| crystal | case | functional | remark | result |
|---|---|---|---|---|
| product complex of the gas-phase silylation InCp + SiH4 → In(SiH3) + CpH | in the singlet electronic state | PW6B95-D3(BJ)//ωB97X-D3(BJ) | not checked against measurements | enthalpy minus the summed enthalpies of the isolated reactants, all at 298 K 116.3 kJ mol⁻¹ |
| the gas-phase dissociative ionization e⁻ + C2F3Br → CFBrCF + F⁺ + 2 e⁻ | parent molecule: bromotrifluoroethylene | r2SCAN-D4//ωB97X-D3(BJ) | - | thermochemical reaction threshold ΔE(0 K) 22.79 eV |